Computed values

When W on the Hf site complexed with Y on the Hf site in ordered Hf0.5Zr0.5O2 (Pc, No. 7) (polar orthorhombic phase, Hf and Zr in alternate (001) planes, charge -1, spin 1, about C1 symmetry, nucleus: Y with 7 O at 2.16 to 2.35 Å, part of the defect, 3.51 Å from the atom with the most spin) is calculated with DD-PBE0 on HSE06 geometries (remark: hardly checked against measurements for such a metal; the isotropic part lacks core polarization), the A_iso(⁸⁹Y) is -2.00 MHz and the ⁸⁹Y dipolar hyperfine coupling constant T (A∥ = A_iso + 2T) is -0.18 MHz.
When the band of the umbrella of CH3 bonded to N (mixed with the antisymmetric deformation of CH3 bonded to N; 7 modes per cell) at the reacting site after the step Hf(NMe2)4 → Hf(NMe2)3* + NMe2* on clean (0001) surface of ruthenium (cell area 1.0 nm²) is calculated with rev-vdW-DF2 (remark: not checked against measurements; the product may have lower forms), the IR intensity per cell with the field normal to the surface is 1.2 km/mol.
We ran LAK on r²SCAN geometries on an H atom (of a hydroxyl; nearest O at 0.986 and 1.68 Å; its O has Zn at 1.93 Å (which has 4 O), In at 2.27 Å (7 O), Zn at 2.36 Å (5 O)) at interstitial H (charge -1; as a hydroxyl; nearest metals Zn at 2.2 Å, Zn at 2.4 Å, Zn at 2.5 Å, In at 2.7 Å and In at 2.7 Å) in non-crystalline In-Zn oxide of metal composition In:Zn = 1:2 (remark: such values missed their lab check, which had only other elements; a learned potential made the glass; metals trap two of the electrons, and in HSE06 such forms are almost never as stable as charge +1; includes a lasting rearrangement of the glass) and found that its ²H quadrupole coupling constant C_Q is 0.218 MHz and its EFG tensor asymmetry is 0.03.
When WF6 adsorbed on Si-terminated tetragonal WSi2(112) precovered with 14.5 Si per nm² (1.24 nm² cell) is calculated with optB88-vdW//rev-vdW-DF2 (remark: the same calculation in rev-vdW-DF2 missed its lab check on clean surfaces; an adsorbed state may be short-lived; the search may have missed a lower arrangement of the layer), the E_ads (negative if bound) is -0.58 eV.
We ran RPBE//rev-vdW-DF2 on the reaction H2* → 2 H* on Si-terminated C54-TiSi2(111) precovered with 17.6 H per nm² (surface cell area 1.36 nm²) (remark: the surface itself rearranges; the layer has a lower arrangement that the search missed; the barrier may be too high, as the path starts above the reactants' lowest state; the layer rearranges into a higher form than its reference, and a lower one may exist; the search may have missed a lower arrangement of the layer; may include a further rebuilding of the surface; DFT didn't follow the whole path) and found that its activation barrier relative to the adsorbed reactant is 0.69 eV and its reverse activation barrier from the separately adsorbed products is 0.84 eV.
We ran harmonic transition-state theory on optB88-vdW//rev-vdW-DF2 on Mo(NH3)(CO)4* → Mo(NH2)(CO)4* + H* on the Mo/N-terminated β-Mo2N(001) surface (remark: the same calculation in rev-vdW-DF2 missed its lab check on barriers) and found that its log₁₀ of the forward rate constant k_f (s⁻¹) at 200 °C is 2.0, its log₁₀ of the forward rate constant k_f (s⁻¹) at 300 °C is 3.8 and its log₁₀ of the forward rate constant k_f (s⁻¹) at 400 °C is 5.1.
When B at a vacancy trap on the O sublattice of iridium dioxide (IrO2) (P4_2/mnm, No. 136) (B coordinated to 3 O, host Ir in off-lattice positions) is calculated with r²SCAN+rVV10 on rescaled r²SCAN geometries (remark: not checked against measurements), the ZPE-uncorrected E_bind(B_i–vacancy) with attraction taken as positive is 0.65 eV and the trapping energy of interstitial boron at the vacancy (positive if trapping is favourable, including r2SCAN zero-point energy) is 0.67 eV.
We ran harmonic transition-state theory on RPBE//rev-vdW-DF2 on the reaction Mo((CH3)3CN)2(N(CH3)2)2* → Mo((CH3)3CN)(N(CH3)2)2* + (CH3)3CN* on Si-terminated tetragonal MoSi2(112) precovered with 4.8 H per nm² (surface cell area 1.65 nm²) (remark: may be too fast, as any rise to the separated fragments isn't counted; the reactant is unbound in this method, so this means little) and found that its log₁₀ of the forward rate constant k_f (s⁻¹) at 200 °C is -7.9, its log₁₀ of the forward rate constant k_f (s⁻¹) at 300 °C is -4.3 and its log₁₀ of the forward rate constant k_f (s⁻¹) at 400 °C is -1.8.
When zinc blende AlN with Ca on 6.25% of the cation sites and compensating vacancies on 2.08% of the N sites (stress-free, one quasi-random Al45Ca3N47 cell) is calculated with HSE06 on r²SCAN+rVV10 geometries (remark: this method missed its lab check), the computed band gap (counting any defect levels) is 1.59 eV.
We ran rev-vdW-DF2 on an ordered monolayer of the thiol C2H6S (R-SH → RS* + H*, R = ethyl, H* on a surface anion) on clean wz-ZnO(10-10) surface (areal density 2.98 nm⁻², 1-molecule supercell) and found that its mean number of adsorbate–substrate bonds is 2 per molecule and its average adsorbate–substrate bond length d(S–Zn) is 2.40 Å.
We ran HSE06 on Sr on the Hf site complexed with Ti on the Hf site in baddeleyite-type hafnia (charge -1, spin 1/2, about C1 symmetry, nucleus: O with 1 Ti at 1.86 Å, 1 Hf at 2.12 Å, 1 O at 2.12 Å and 1 Sr at 2.50 Å, 2.12 Å from the atom with the most spin) (remark: this charge is never the stable one) and found that its p-projected spin magnetization within the atom's PAW sphere is 0.324 electrons.
When the cleavage of CH3CH2OH* into CH3CHOH* and H* on the (111) face of rhodium predosed with 2.5 Me-amd per square nanometre (1.57 nm² cell, Me-amd: N,N'-dimethylacetamidinate) is calculated with optB88-vdW//rev-vdW-DF2 (remark: the same calculation in rev-vdW-DF2 missed its lab check on clean surfaces' barriers), the activation barrier relative to the adsorbed reactant is 0.90 eV and the reverse activation barrier from the separately adsorbed products is 0.81 eV.
When aqueous-phase scission of the germanium–oxygen bond in Ge(OH)3-OGe(OH)3 (a molecular model for GeO2) by the F⁻ ion (no additional explicit waters, 1 M etchant, associative pathway) is calculated with r²SCAN-D4/SMD//B3LYP-D4 (remark: this method missed its lab check; the change with temperature is unreliable; the vibrations don't confirm a saddle; with so few waters the barrier may be far off), the log10 of the Eyring rate constant per bond (s⁻¹) at 80 °C and 1 M etchant is 4.2.
When the reaction CH3* + H* → CH4(g) (recombinative desorption) at an adatom and the nearest rest atom (N-CH3 and In-H) on otherwise H-covered InN(0001)-2×2 with N adatoms (1.30 nm² cell) is calculated with r²SCAN+rVV10 (remark: a structure isn't fully relaxed), the zero-point vibrational contribution to the energy of reaction to the separated products is 0.00 eV.
We ran HSE06+D3(BJ) on interstitial H near the interface of amorphous Al2O3 on SnO(001) (0.2 Å into the SnO from interface 1, bonded to 1 O at charge +1, bonded to 1 Sn at charge -1) (remark: one site in one model; one charge is only metastable; this method missed its lab check; includes rebonding) and found that its total mass-weighted displacement, +1/0 is 10.4 amu^½ Å.
When an O atom (bonded to 4 In; 3.26 Å from the defect) at interstitial H (charge +1; as a hydroxyl; nearest metals In at 2.6 Å, Ga at 2.7 Å, In at 2.7 Å, In at 2.9 Å and In at 3.0 Å) in a-In–Ga–Zn–O with cation ratio In:Ga:Zn = 3:1:1 is calculated with HSE06 on r²SCAN geometries (remark: such values missed their lab check; a learned potential made the glass), the C_Q(¹⁷O) is 2.59 MHz.
When a Si2H6 adsorbate on Si-terminated NbSi2(10-12) bearing 16.3 F atoms nm⁻² (surface cell area 1.53 nm²) is calculated with rev-vdW-DF2 (remark: this method missed its lab check on clean surfaces; the surface itself rearranges; it may split as it lands; an adsorbed state may be short-lived; the layer has a lower arrangement that the search missed; may include a further rebuilding of the surface; it binds differently on the clean surface), the change in adsorption energy relative to the clean surface (positive = weaker binding) is 0.66 eV.
When the reaction H2O(g) → O(surface) + H2(g) on initially bare ZrN(100), after adsorbing 19.1 O per nm² (0.84 nm² cell) is calculated with RPBE//r²SCAN+rVV10 (remark: not checked against measurements; a rebuilt layer, which a real surface needn't reach; the slab may be too thin), the average ΔE of reaction over the coverage range from zero to the present coverage is -0.68 eV.
When the etch step (*Ge)2(*GeBr)GeBr + H2O(g) → (*Ge)2GeBr(OH) + *GeHBr (H2O breaking the Ge-Ge dimer bond) on germanium (100) surface in the 2×1 reconstruction with one bromine atom at each end of every dimer (1.28 nm² surface cell) is calculated with HSE06-D3(BJ)//r²SCAN+rVV10 with a ωB97M-V cluster correction (remark: r2SCAN+rVV10 missed its lab check on barriers), the E_a (from the adsorbed state) is 1.88 eV, the barrier height relative to the separated reactants is 1.42 eV, the backward activation energy E_a,b is 0.43 eV and the overall activation barrier ΔE‡ (largest uphill difference between any state and a subsequent one) is 1.88 eV.
We ran HSE06 on N on the O site in cubic yttria (M_tot = 1 μ_B at q = +2, M_tot = 0 μ_B at q = +1) (remark: one charge is never the lowest (negative U); the spin is unsure; such energies were too low in their lab check) and found that its vertical PL energy, conduction band electron captured by the defect at q = +2 is 2.31 eV and its vertical optical transition energy for electron ionization at q = +1 is 4.93 eV.
We ran PBEsol on Hf0.5Zr0.5O2 with the monoclinic P21/c structure and dual cation substitution by Sc (12.5%) and W (6.25%) (zero pressure, one Hf13Zr13Sc4W2O64 SQS) (remark: not checked against measurements) and found that its energy relative to the polar orthorhombic Pca2_1 phase is -63.5 meV per formula unit.
When gaseous Zr(SMe)4 (name: tetrakis(methanethiolato)zirconium) is calculated with G0W0@ωB97X-D3(BJ)//ωB97X-D3(BJ) (remark: not checked against measurements), the IE of occupied level 1, numbered from the top with degenerate levels merged is 8.9 eV, the IE of occupied level 2, numbered from the top with degenerate levels merged is 9.4 eV, the IE of occupied level 3, numbered from the top with degenerate levels merged is 10.1 eV, the IE of occupied level 4, numbered from the top with degenerate levels merged is 10.4 eV, the IE of occupied level 5, numbered from the top with degenerate levels merged is 12.6 eV and the IE of occupied level 6, numbered from the top with degenerate levels merged is 15.1 eV.
We ran B3LYP-D4/C-PCM on the second transition state for hydrolysis of the Ga–P bond in the GaP cluster model Ga(OH)2(H2O)-PH2 in water (6 further explicit waters, in pure water, hydrolysis; at this point: Ga-P breaks) and found that its magnitude of the unstable-mode frequency is 45 cm^-1.
We ran LAK on r²SCAN geometries on a Ga atom (bonded to 4 O at 1.82 to 1.87 Å) in non-crystalline In-Ga oxide of metal composition In:Ga = 1:1 (pristine structure from quench run 7) (remark: such values missed their lab check; a learned potential made the glass) and found that its gallium-71 quadrupolar coupling C_Q is 11.9 MHz.
We ran HSE06 ΔSCF on an Al atom (bonded to 5 O at 1.80 to 1.92 Å; 2.3 Å from the defect's centre; 2.1 Å into the amorphous Al2O3 from the interface) at an O vacancy with added F (charge +1; 2.1 Å into the amorphous Al2O3 from the interface) in a stack of a-Al2O3/a-InGaZn4O7 stack (remark: atoms' shifts narrowly missed their lab check; one small model of the interface; the frozen core made Al's shifts 12% off in test molecules) and found that its Al 2p core-level shift relative to the same atom in the defect-free structure is 0.59 eV.
We ran HSE06 on interstitial Au in alpha-Al2O3 (R-3c) (charge 0, spin 1/2, about C1 symmetry, nucleus: O with 3 Al at 1.82 to 1.95 Å and 1 Au at 2.23 Å, 2.23 Å from the atom with the most spin) (remark: this charge is never the stable one) and found that its Fermi contact hyperfine coupling a_iso of ¹⁷O is -106 MHz, its anisotropic part b of the ¹⁷O hyperfine interaction (A∥ = a_iso + 2b) is -25.0 MHz, its ¹⁷O quadrupole coupling constant is 1.75 MHz, its asymmetry parameter of the electric-field-gradient (EFG) tensor is 0.63, its net unpaired spin inside the atomic Voronoi polyhedron is 0.145 electrons and its s-projected spin magnetization within the atom's PAW sphere is 0.012 electrons.
When a bilayer of GaSe-type GaInS2 (S-In-Ga-S from the bottom) on PtSe2 with its upper layer shifted 7/12 of the cell's long diagonal from AbC CbbC stacking (letters read from the bottom, capitals for anions, all layers strained to one lattice, AbC AccA stacking at 1/3) is calculated with r²SCAN+rVV10 (remark: not checked against measurements), the energy relative to AbC AccA stacking is 9.24 meV per unit cell, the interlayer spacing d (between the facing atomic planes) is 3.154 Å and the potential step (top vacuum minus bottom vacuum) is 440.2 mV.
We ran r²SCAN+rVV10 on 4-atom Bi cluster on CH3-covered Si(111) with full coverage of one CH3 on each top-layer Si atom (adsorbed without reacting with the surface) (remark: this method missed its lab check) and found that its ΔE(upright or heaped − flat-lying) is -1.52 eV.
We ran HSE06 on Mn on the Si site in zincblende silicon carbide (3C polytype, charge +1, spin 1, about Td symmetry, nucleus: Si with 4 C at 1.88 to 1.89 Å, 4.36 Å from the atom with the most spin, mean of 6 alike) (remark: may be spin-contaminated) and found that its net unpaired spin inside the atomic Voronoi polyhedron is 0.000 electrons.
When the gas-phase formation of WO(OH)2F2 and HF from WO(OH)F3 and H2O by protonolysis is calculated with PW6B95-D3(BJ)//ωB97X-D3(BJ) (remark: the same calculation in ωB97M-V missed its lab check on activation energies; the saddle lies below the separated products), the Δ‡H at 298 K (singlet PES, referenced to separated reactants) is 4.3 kJ mol⁻¹.
When W on C's site in C (Fd-3m) (charge +2, W relaxed off the site, no free-carrier scattering) is calculated with PBEsol (partly with r²SCAN force constants) + T-matrix and Boltzmann transport (remark: the same calculation in r2SCAN missed its lab check on dopants that give free carriers; from a small supercell, whose images affect the defect strongly), the k_L (300 K, defect conc. 1e17 cm⁻³) is 2260 W m-1 K-1, the lattice thermal conductivity κ_L (300 K, 1e18 defects/cm³) is 2020 W m-1 K-1, the phonon contribution to the thermal conductivity at 300 K with 1 × 10¹⁹ defects per cm³ is 1190 W m-1 K-1 and the lattice thermal conductivity at 300 K for a defect concentration of 1 × 10²⁰ cm⁻³ is 327 W m-1 K-1.
When H transfer to the surface (Si2H6* → SiH3SiH2* + H*) on the Si-terminated CoSi2(111) slab with a preadsorbed Cl layer of 9.9 atoms nm⁻² (surface cell area 1.12 nm²) is calculated with optB88-vdW//rev-vdW-DF2 (remark: the same calculation in rev-vdW-DF2 missed its lab check on clean surfaces' barriers; the layer has a lower arrangement that the search missed; the surface itself rearranges; the layer rearranges into a higher form than its reference, and a lower one may exist; may include a further rebuilding of the surface; a lower path may have been missed), the E_TS relative to the gas-phase reactant is 1.47 eV.